DFT results

compound	space group	method	result
Na2CdPdCl6	P1	r²SCAN+rVV10	Bader volume averaged over Na sites 9.5 Å^3; Bader volume averaged over Cd sites 16.4 Å^3; Bader volume averaged over Pd sites 18.0 Å^3; Bader volume averaged over Cl sites 30.8 Å^3
PaSc$_{2}$Tl$_{2}$Se$_{6}$	C2/m	r²SCAN+rVV10	Bader volume averaged over Tl sites 31.6 Å^3; Bader volume averaged over Sc sites 10.9 Å^3; Bader volume averaged over Pa sites 21.0 Å^3; Bader volume averaged over Se sites 34.4 Å^3
In2F3	P-1	r2SCAN	Bader volume averaged over In sites 21.9 Å^3; Bader volume averaged over F sites 15.7 Å^3
AlAu$_{6}$Ba$_{12}$	Im$\bar{3}$	r2SCAN	Bader volume averaged over Ba sites 37.1 Å^3; Bader volume averaged over Au sites 40.4 Å^3; Bader volume averaged over Al sites 68.1 Å^3
AlMoB$_{4}$	Immm	r2SCAN	Bader volume averaged over Mo sites 12.4 Å^3; Bader volume averaged over Al sites 4.0 Å^3; Bader volume averaged over B sites 8.7 Å^3
RhCa$_{2}$N$_{2}$	C2/m	r2SCAN	Bader volume averaged over Ca sites 12.9 Å^3; Bader volume averaged over Rh sites 23.1 Å^3; Bader volume averaged over N sites 14.9 Å^3
EuK$_{2}$I$_{4}$	Pbam	r²SCAN+rVV10	Bader volume averaged over K sites 22.7 Å^3; Bader volume averaged over Eu sites 22.6 Å^3; Bader volume averaged over I sites 55.9 Å^3
low-temperature argyrodite Li$_{6}$AsS$_{5}$I	-	r2SCAN	Bader volume averaged over Li sites 3.9 Å^3; Bader volume averaged over As sites 13.9 Å^3; Bader volume averaged over S sites 35.4 Å^3; Bader volume averaged over I sites 54.2 Å^3
CsCdPuS3	Cmcm	r²SCAN+rVV10	Bader volume averaged over Cs sites 37.8 Å^3; Bader volume averaged over Cd sites 18.8 Å^3; Bader volume averaged over Pu sites 20.6 Å^3; Bader volume averaged over S sites 32.5 Å^3
Sn$_{2}$GaV$_{5}$	I4/mcm	r2SCAN	Bader volume averaged over V sites 13.1 Å^3; Bader volume averaged over Ga sites 17.8 Å^3; Bader volume averaged over Sn sites 24.2 Å^3
AgCd2GaS4	I-42m	r2SCAN	Bader volume averaged over Ag sites 22.9 Å^3; Bader volume averaged over Cd sites 20.2 Å^3; Bader volume averaged over Ga sites 12.6 Å^3; Bader volume averaged over S sites 27.9 Å^3
Al$_{4}$Ag$_{4}$Sc$_{3}$	Immm	r2SCAN	Bader volume averaged over Sc sites 12.1 Å^3; Bader volume averaged over Ag sites 24.6 Å^3; Bader volume averaged over Al sites 16.8 Å^3
WTeO$_{6}$	P2$_{1}$/c	r2SCAN	Bader volume averaged over W sites 8.5 Å^3; Bader volume averaged over Te sites 8.0 Å^3; Bader volume averaged over O sites 13.7 Å^3
YAsS$_{3}$	Ama2	r²SCAN+rVV10	Bader volume averaged over Y sites 15.7 Å^3; Bader volume averaged over As sites 21.2 Å^3; Bader volume averaged over S sites 32.5 Å^3
Cs$_{2}$Mo$_{3}$O$_{12}$Te	P6$_{3}$	r2SCAN	Bader volume averaged over Cs sites 35.9 Å^3; Bader volume averaged over Mo sites 8.9 Å^3; Bader volume averaged over Te sites 17.3 Å^3; Bader volume averaged over O sites 14.8 Å^3
Mn$_{5}$ON$_{4}$	Immm	r2SCAN	Bader volume averaged over Mn sites 8.1 Å^3; Bader volume averaged over O sites 10.8 Å^3; Bader volume averaged over N sites 10.9 Å^3
C$_{8}$H$_{12}$N$_{2}$O$_{5}$	P$\bar{1}$	r²SCAN+rVV10	Bader volume averaged over C sites 6.8 Å^3; Bader volume averaged over H sites 5.5 Å^3; Bader volume averaged over O sites 16.2 Å^3; Bader volume averaged over N sites 13.2 Å^3
AgBr₆HgU	P3̄1c, No. 163	r²SCAN+rVV10	Bader volume averaged over Ag sites 19.4 Å^3; Bader volume averaged over Hg sites 22.7 Å^3; Bader volume averaged over U sites 21.8 Å^3; Bader volume averaged over Br sites 35.4 Å^3
MgH$_{10}$As$_{4}$O$_{16}$	P$\bar{1}$	r²SCAN+rVV10	Bader volume averaged over Mg sites 4.7 Å^3; Bader volume averaged over H sites 1.5 Å^3; Bader volume averaged over As sites 7.7 Å^3; Bader volume averaged over O sites 16.6 Å^3
C$_{5}$H$_{7}$N$_{3}$O$_{2}$	P$\bar{1}$	r²SCAN+rVV10	Bader volume averaged over C sites 8.3 Å^3; Bader volume averaged over H sites 5.7 Å^3; Bader volume averaged over O sites 15.0 Å^3; Bader volume averaged over N sites 12.1 Å^3
NiYP$_{2}$	I$\bar{4}$m2	r2SCAN	Bader volume averaged over Y sites 14.1 Å^3; Bader volume averaged over Ni sites 12.7 Å^3; Bader volume averaged over P sites 19.8 Å^3
BiCm$_{3}$Sn$_{4}$O$_{14}$	R$\bar{3}$m	r2SCAN	Bader volume averaged over Bi sites 17.4 Å^3; mean atomic basin volume of curium from Bader analysis 17.0 Å^3; Bader volume averaged over Sn sites 10.1 Å^3; Bader volume averaged over O sites 13.5 Å^3
MnPdZn2	Fm-3m	r2SCAN	Bader volume averaged over Mn sites 12.2 Å^3; Bader volume averaged over Pd sites 18.2 Å^3; Bader volume averaged over Zn sites 12.9 Å^3
C$_{9}$H$_{8}$S$_{3}$	P2$_{1}$2$_{1}$2$_{1}$	r²SCAN+rVV10	Bader volume averaged over C sites 10.3 Å^3; Bader volume averaged over H sites 6.3 Å^3; Bader volume averaged over S sites 26.7 Å^3